Calculated properties

With r²SCAN, we obtain for an O atom (bonded to 1 In, 1 Ga and 2 Zn; 3.28 Å from the defect) at an O vacancy (charge +2; the missing O was bonded to 1 Ga and 2 Zn; nearest metals Zn at 2.6 Å, Zn at 2.8 Å, Zn at 2.9 Å, Ga at 2.9 Å and Ga at 3.5 Å) in amorphous InGaZnO$_4$ (remark: such values missed their lab check; a learned potential made the glass) a ¹⁷O NMR quadrupolar coupling parameter C_Q of 0.99 MHz and an asymmetry parameter η of the electric field gradient tensor of 0.66.